First-principles data

With DFT (r2SCAN), we obtain for sodium interstitial at the 90° Shockley partial in Si (Fd-3m, No. 227) (Burgers vector 1/6⟨112⟩, line along ⟨110⟩, glide plane (111), core structure: glide set, with the double-period reconstruction, one defect per 15.4 Å of line) a nearest-neighbor distance of Na in bulk, q = +1 of 2.51 Å and a Löwdin charge of Na in the bulk, charge state +1 of 0.76 e.